First-principles data

* Pt₂Ir₃P₂ in Pmmm, No. 47: r2SCAN+rVV10 magnetic moment per atom 0.00 μB per atom
* Ta₅N₃ in P6₃/mmc, No. 194: r²SCAN magnetic moment per atom 0.00 μB per atom
* Ta3Fe2Si in C2/m: r²SCAN (remark: the magnetic order is undecided) magnetic moment per atom 0.00 μB per atom
* HgTa4O11 in C2/c: r2SCANh magnetic moment per atom 0.00 μB per atom
* Ir₂CoS₅ in C2/m, No. 12: r2SCAN+rVV10 magnetic moment per atom 0.00 μB per atom
* FeCsSiO₄ in C2, No. 5: r²SCAN magnetic moment per atom 0.00 μB per atom
* Fe2CuGe in P4/mmm: r²SCAN (remark: the magnetic order is undecided) magnetic moment per atom 1.30 μB per atom
* InCoLaO₅ in R3̄, No. 148: r2SCAN+U (remark: the magnetic order is undecided) magnetic moment per atom 0.12 μB per atom
* GaNiTe₂ in Pc, No. 7: r2SCAN+rVV10 magnetic moment per atom 0.00 μB per atom
* VKSi₂O₆ in Pnma, No. 62: r2SCAN+U+rVV10 magnetic moment per atom 0.00 μB per atom
* V₂HfMg₂O₆ in Pnma, No. 62: r2SCAN+U magnetic moment per atom 0.00 μB per atom
* Ga₂MnSi₃ in Cmmm, No. 65: r²SCAN magnetic moment per atom 0.02 μB per atom